DFT results

1. aqueous-phase [Cu(C3H10N2)(H2O)3]2+, square pyramidal, doublet, ligand bound by 2 amine N; ligand, in any protonation state: 1,3-diaminopropane: B3LYP-D4/C-PCM with no outer waters (remark: a structure keeps a stray imaginary mode) r(Cu–N_amine) 2.011 Å, shortest Cu–O_w bond distance 2.064 Å, longest Cu–O(aqua) distance 2.270 Å
2. [Cu(N2H4)(H2O)2]⁺(aq), T-shaped, singlet, ligand bound by 1 amine N; ligand, in any protonation state: hydrazine: B3LYP-D4/C-PCM with no outer waters r(Cu–N_amine) 1.953 Å, shortest Cu–O_w bond distance 1.944 Å, longest Cu–O(aqua) distance 2.518 Å
3. [Cu(C2H7NO)(OH)] dissolved in water, linear, singlet, ligand bound by 1 amine N, protonated at alcohol O; ligand, in any protonation state: ethanolamine: B3LYP-D4/C-PCM with no outer waters r(Cu–N_amine) 1.930 Å, bond length R(Cu–OH) 1.846 Å